Simulation summary

Calculations on a neutral At vacancy in a sheet of CdAt2 (36-atom cell) with r²SCAN yield a thickness d from the bottommost to the topmost atom of 3.770 angstrom, a mean outward displacement of first-shell atoms from the defect site of 0.372 angstrom and a largest atomic shift in the host crystal of 0.373 angstrom.
Calculations on Te incorporated on the Se sublattice (2-fold site) in a sheet of SnWS₂Se₂ (with 12.5% tellurium) with r²SCAN yield a thickness d from the bottommost to the topmost atom of 3.399 angstrom, a mean dopant–neighbour distance over the 2 closest atoms of 2.768 angstrom and an areal strain based on area per atom of 1.472 %.
With r²SCAN, we obtain for a neutral In monovacancy (next to 1 In, 2 S and 1 Se) in a sheet of In₂SeS (cell size N_atoms = 32) a thickness d from the bottommost to the topmost atom of 5.594 angstrom, a mean outward displacement of first-shell atoms from the defect site of -0.423 angstrom and a largest atomic shift in the host crystal of 1.468 angstrom.
Calculations on a neutral Sn monovacancy in a sheet of SnTeS₄ (cell size N_atoms = 36) with r²SCAN yield a thickness d from the bottommost to the topmost atom of 3.248 angstrom, a mean outward displacement of first-shell atoms from the defect site of 0.144 angstrom and a largest atomic shift in the host crystal of 0.373 angstrom.
Calculations on a neutral S monovacancy (site 1 of 4) in a sheet of PtHf₃S₈ (cell size N_atoms = 36) with HSE yield a thickness d from the bottommost to the topmost atom of 3.075 angstrom, a mean outward displacement of first-shell atoms from the defect site of 0.110 angstrom and a largest atomic shift in the host crystal of 0.249 angstrom.
With r²SCAN, we obtain for I incorporated on the Te sublattice (6-fold site) in a sheet of Bi₃Te₄ (with 6.25% iodine) a thickness d from the bottommost to the topmost atom of 10.89 angstrom, a mean dopant–neighbour distance over the 6 closest atoms of 3.391 angstrom and an areal strain based on area per atom of 1.556 %.
With r²SCAN, we obtain for neutral Mn on the Ge site in a sheet of Mn₂GeI₆ (cell size N_atoms = 36) (remark: not the ground state) a thickness d from the bottommost to the topmost atom of 3.342 angstrom, a mean outward displacement of first-shell atoms from the defect site of -0.077 angstrom and a largest atomic shift in the host crystal of 0.079 angstrom.
Calculations on a neutral Se monovacancy (site 1 of 5) in a sheet of Sn₄TiS₅Se₅ (cell size N_atoms = 30) with HSE yield a thickness d from the bottommost to the topmost atom of 3.714 angstrom, a mean outward displacement of first-shell atoms from the defect site of 0.180 angstrom and a largest atomic shift in the host crystal of 0.557 angstrom.